Calculated properties

r2SCAN meta-GGA predicts that monoclinic Sr3PtZn3 (C2/m) has an electrons per atom (filled shells, Pt 5d) of 9.5, a band centre from the Fermi level (filled shells, Pt 5d) of -3.09 eV, an electrons per atom (filled shells, Zn 3d) of 10 and a band centre from the Fermi level (filled shells, Zn 3d) of -7.36 eV.

r2SCAN+rVV10 predicts that monoclinic Rb2TiPoSe2 (C2/m) has an electrons per atom (filled shells, Se 4p) of 4.8 and a band centre from the valence band top (filled shells, Se 4p) of -2.07 eV.

r2SCAN+rVV10 gives orthorhombic K2CuTaSe4 (Fddd) an electrons per atom (filled shells, K 3p) of 6.0, a band centre from the valence band top (filled shells, K 3p) of -13.74 eV, an electrons per atom (filled shells, Cu 3d) of 9.7, a band centre from the valence band top (filled shells, Cu 3d) of -1.83 eV, an electrons per atom (filled shells, Ta 5d) of 3.9 and an electrons per atom (filled shells, Se 4p) of 4.7.

r2SCAN+U+rVV10 gives trigonal RbMgMoCl6 (P312) an electrons per atom (filled shells, Rb 4p) of 6.0, a band centre from the valence band top (filled shells, Rb 4p) of -9.15 eV, an electrons per atom (filled shells, Mo 4d) of 4.5, a band centre from the valence band top (filled shells, Mo 4d) of -2.46 eV, an electrons per atom (filled shells, Cl 3p) of 5.6 and a band centre from the valence band top (filled shells, Cl 3p) of -2.22 eV.